Calculated properties

α-cristobalite SiO2(101) with 4.9 single silanols per nm², reaction O-H* + Ti(OMe)4 → O-Ti(OMe)3* + MeOH (first ligand exchange), 1.63 nm² cell by RPBE//r2SCAN+rVV10 (remark: not checked against measurements) => ΔE_ads of the pre-reaction complex (negative when bound) 0.56 eV, E(separated products) − E(separated reactants) 0.14 eV, reaction energy ΔE at the best site sampled, with reactants and products at infinite separation -0.02 eV, reaction energy from isolated reactants to adsorbed products (before desorption) 0.11 eV, E_des of the gas-phase product 0.03 eV
Ge(111):H (1 H per top Ge), etch step (*Ge)Si(OH)3 + H2O(g) → *GeH + Si(OH)4(g) (H2O breaking the last Si-Ge back bond), supercell cross-section 1.25 nm² by rev-vdW-DF2//r2SCAN+rVV10 (remark: not checked against measurements) => ΔE_ads prior to reaction (< 0 when bound) -0.47 eV, E(separated products) − E(separated reactants) -0.56 eV, reaction energy from separated reactants to adsorbed products -0.74 eV, desorption energy E_des of the volatile product 0.18 eV